DFT results

Crystal  Space group  Case  Method  Remark  Result
Ti2RhN (11-20) surface  R-3m, No. 166  8.7 Å thick  DFT (PBEsol)  -  electronic DOS in a window of about ±0.2 eV centered on the Fermi energy 0.833 states/eV per atom
SrTiVO5  C2/c, No. 15  barium on the strontium site (Ba(Sr)), site fraction 1/4  r²SCAN+D3(BJ)-ATM  doubtful: the cells may differ in a second way, such as a distortion that only some of them made, so their differences needn't come from the stated change  electronic DOS in a window of about ±0.4 eV centered on the Fermi energy 0.182 states/eV per atom; spin polarization P close to the Fermi level 92.73 %; maximum site-projected spin moment 1.028 μB
KGaSb4  Pnma, No. 62  zinc on the gallium site (Zn(Ga)), site fraction 1/8  HSE06 hybrid DFT  -  substitution energy E_sub 0.87 eV
Au3Al2  Pnma, No. 62  copper on the gold site (Cu(Au)) (next to 6 Al and 4 Au), site fraction 1/24  r2SCAN meta-GGA  -  electronic DOS in a window of about ±0.4 eV centered on the Fermi energy 0.222 states/eV per atom
ordered W0.5Mo0.5Al (110) surface  P4mm, No. 99  4.6 Å thick  HSE06 hybrid DFT  -  calculated energy gap 0.00 eV
ScPd9Ag2  P4/mmm, No. 123  neutral antisite scandium on the palladium sublattice (Sc(Pd)) (site 3 of 4), 24 atoms/cell  r²SCAN+SOC  -  electronic DOS in a window of about ±0.4 eV centered on the Fermi energy 0.635 states/eV per atom
Hf2MnIr (110) surface  P4/mmm, No. 123  4.5 Å thick  PBEsol+SOC  -  E_vac − EF 4.03 eV
W5Mo4  C2/m, No. 12  -  HSE06 hybrid DFT  -  calculated energy gap 0.00 eV
NaLi2Sb (110) surface  Fm-3m, No. 225  21.5 Å thick  r²SCAN+rVV10  -  ionization potential 3.92 eV
UCrO4 (001) surface  P2_1/c, No. 14  8.0 Å thick  MACE-MPA-0 (machine-learned potential)  -  surface formation energy 0.69 J/m^2
Ti3Nb2Ge3  P6_3/mcm, No. 193  neutral germanium-site vacancy (V(Ge)), 32 atoms/cell  DFT (PBEsol)  -  electronic DOS in a window of about ±0.4 eV centered on the Fermi energy 0.790 states/eV per atom
Cu3BiO4  Pm-3n  S substituting for O, 1 in 16  DFT (PBEsol)  -  substitution energy E_sub 1.76 eV
Ir2Co2NiAl5  -  (110)-oriented film, t_film ≈ 8 Å, surface ∥ parent {101}_tet, Pt replacing the outermost Al  r2SCAN meta-GGA  doubtful  E_vac − EF 4.69 eV
CdAt2  R-3m, No. 166  two-dimensional (2D) nanosheet, layer count 1  PBEsol+D3  -  directionally averaged hole effective mass (harmonic mean) 0.502 m_0
CsCl-type PdCu  -  sodium on the palladium site (Na(Pd)), site fraction 1/16  r2SCAN meta-GGA  -  a 2.988 angstrom; ⟨d⟩ from the doped site to its 8 NNs 2.642 angstrom; change in average atomic volume 0.825 %
ordered In0.5Ga0.5Se0.75Te0.25  P3m1, No. 156  neutral antisite gallium on the indium sublattice (Ga(In)) (site 1 of 4), 48 atoms/cell  HSE06+D3(BJ)  -  calculated largest Eg near the Fermi energy 1.093 eV; calculated energy separation between the highest filled and lowest empty states 1.093 eV